Calculated properties

[PBEsol on HSE06 geometries] cubic gallium monoarsenide, interstitial Ta, charge +2, spin 3/2, about Td symmetry, nucleus: As with 4 Ga at 2.48 to 2.54 Å and 1 Ta at 2.84 Å, 2.84 Å from the atom with the most spin, mean of 6 alike (remark: the isotropic part lacks core polarization; in a test radical the isotropic part was over 25% off the all-electron value): A_iso(⁷⁵As) = -2.19 MHz, b(⁷⁵As) (anisotropic hf term, A∥ = a + 2b) = 11.7 MHz